First-principles data

rev-vdW-DF2//r²SCAN+rVV10 run on hydroxylated monoclinic ZrO₂(1̄11) with 4.5 bridging OH nm⁻², reaction Mo(NMe2)4 → Mo(NMe2)3* + NMe2* (with further changes of bonds; Mo(NMe2)4 = tetrakis(dimethylamido)molybdenum), surface cell area 1.33 nm² (remark: not checked against measurements; other bonds change too) finished: reaction energy (from the separated reactants to the adsorbed products) = -2.73 eV
HSE run on interstitial Cl in amorphous In-Zn oxide (In:Zn = 2:1), at a site where it rests at charge -1 as a chloride ion, with Cl bonded to In at 2.60 Å, In at 2.81 Å, In at 2.86 Å, In at 2.86 Å, Fermi level at the conduction band minimum, against ½Cl2 (remark: a learned potential made the glass; not checked against measurements; one site in one model) finished: formation energy (charge -1) = -0.69 eV
r²SCAN-D4 on a saddle from the learned potential OrbMol-v2 run on Ir(CH₂CHCH₂)(CO)₃ + Si₂H₆ → Ir(SiH₃)(CO)₃ + SiH₃CH₂CHCH₂ (silylation, gas phase) (remark: not checked against measurements; DFT didn't confirm this saddle) finished: transition-state electronic energy relative to the separated reactants (singlet path, step 1 of 2) = 72.6 kJ/mol
ωB97M-V/SMD//B3LYP-D4 with no outer waters run on [FeF₃(OH)(H₂O)₂]⁻ in aqueous solution, distorted octahedral, sextet finished: HOMO energy = -10.164 eV, LUMO energy (may be a diffuse state) = 0.099 eV, continuum solvation energy = -376.0 kJ/mol, dipole moment (about the center of mass) = 12.45 D